DFT results

Calculations on the reaction Ru(cyclo[C(CH2CH2)CHCHCHCH])(EtCp)* → Ru(EtCp)* + cyclo[C(CH2CH2)CHCHCHCH]* on Ru(10-11) with harmonic transition-state theory on RPBE//rev-vdW-DF2 yield a log10 of the forward rate constant in s⁻¹ (200 °C) of 10.7, a log10 of the forward rate constant in s⁻¹ (300 °C) of 11.1, a log10 of the forward rate constant in s⁻¹ (400 °C) of 11.4 and a log10 of the backward rate constant in s⁻¹ (300 °C, per site at unit coverages) of 3.2. With harmonic transition-state theory on rev-vdW-DF2, we obtain for Al–F bond scission of AlF* to Al* + F* over Mo(110) (remark: this method missed its lab check on barriers) a log10 of the forward rate constant in s⁻¹ (200 °C) of 0.5, a log10 of the forward rate constant in s⁻¹ (300 °C) of 2.6, a log10 of the forward rate constant in s⁻¹ (400 °C) of 4.1, a log10 of the backward rate constant in s⁻¹ (300 °C, per site at unit coverages) of 9.0 and a log10 of the reaction probability per collision from the gas (300 °C) of 0.0. Calculations on the reaction Rh(EtCp)(chd)* → Rh(chd)* + (EtCp)* on Rh(111) (chd: 1,3-cyclohexadiene) with harmonic transition-state theory on RPBE//rev-vdW-DF2 (remark: the path may rise further; only an estimate, as no saddle converged; the reactant is unbound in this method, so this means little) yield a log10 of the forward rate constant in s⁻¹ (200 °C) of 6.2, a log10 of the forward rate constant in s⁻¹ (300 °C) of 7.3 and a log10 of the forward rate constant in s⁻¹ (400 °C) of 8.1. Calculations on the reaction MoF3* → MoF2* + F* on Si-terminated hexagonal MoSi2(10-11) with harmonic transition-state theory on RPBE//rev-vdW-DF2 (remark: the surface itself rearranges; a bond is so stretched that an adsorbate may be little more than its pieces; the saddle has no imaginary mode on a rigid slab; the barrier may be too low, as DFT didn't follow the whole path; the barrier may be far too high, as the path may not begin at the reactant's lowest pose; the path may not begin at the reactant's pose) yield a log10 of the forward rate constant in s⁻¹ (200 °C) of 5.7, a log10 of the forward rate constant in s⁻¹ (300 °C) of 6.9 and a log10 of the forward rate constant in s⁻¹ (400 °C) of 7.7.